DFT-PBEsol gives α-cesium fluorosulfite (-1% biaxial strain in the (001) plane) a volume of 22 Å³ per atom.

DFT-PBEsol predicts that double perovskite Cs2AgInF6 in Fm-3m has a static permittivity of 10.